Calculated properties

Crystal, Space group, Case, Method, Remark, Result
Ga5AlN2As4, "Cm, No. 8", uniaxially strained by -1.5% along [001], GGA-PBEsol, "doubtful: the average over energy may be far from the value at the Fermi level itself, and can even change the other way", density of states within about 0.4 eV of the Fermi level 0.043 states/eV per atom
In2AlSe4, "I-4, No. 82", -0.75% biaxial strain parallel to (001), r²SCAN, -, volume 29.2 Å³ per atom
CsHgSbCl6, "P312, No. 149", -, PET-OMat-S (machine-learned potential), -, volume 37.3 Å³ per atom
CsKSn2As2, P3m1, -, r²SCAN, -, density 4.563 g/cm³; mean distance to the nearest neighbour 2.974 Å; lattice constant a 4.190 Å; lattice constant c 13.38 Å; mean distance from the Sn site to its 3 nearest neighbours 2.745 Å